First-principles data

Within r2SCAN, Co₃MnNi₂Pd₂ in P4̄m2, tetragonal is found to have a compression modulus of 181 GPa. AlH₅Li₂ in P4/mmm, tetragonal was studied in PBEsol, where its hole effective mass m_h* harmonically averaged over directions equals 0.745 m₀.